At the DD-PBE0 on HSE06 geometries level, Mn on Ga's site next to interstitial F in wurtzite GaN in P63mc (charge +1, spin 1, about Cs symmetry, nucleus: Ga with 4 N at 1.93 to 2.02 Å, 3.23 Å from the atom with the most spin) (remark: may be spin-contaminated; the isotropic part lacks core polarization) shows an isotropic hf interaction constant a of ⁶⁹Ga of 29.3 MHz and a dipolar hyperfine coupling T(⁶⁹Ga) (A∥ = A<sub>iso</sub> + 2T) of 2.21 MHz.